Calculated properties

Formula & System & Method & Remark & Result \\
\hline
ordinary C–C bond carrying an added S atom near the interface of SiO2 on the polar surfaces of 4H-SiC (model 4) & 1.1 Å into the 4H-SiC from interface 1, the Si face, (0001), of 4H-SiC against SiO2 & HSE06 & one site in one model; the defect moves or rebonds away from this site & net spin moment (charge state 0) 0.00 μB; length of the S atom's shortest bond, to H (charge state 0) 1.330 Å; intrinsic atomic orbital (IAO) charge of the S atom (charge state 0) 0.02 e \\
SiO2 on Si0.75Ge0.25(110) strained to Si & Si dangling bond (backed by three Si, a centre of the Pb family) with added SH near the interface, 0.8 Å into the Si0.75Ge0.25 from interface 2 & HSE06 & one site in one model & net spin moment (charge state 0) 0.00 μB \\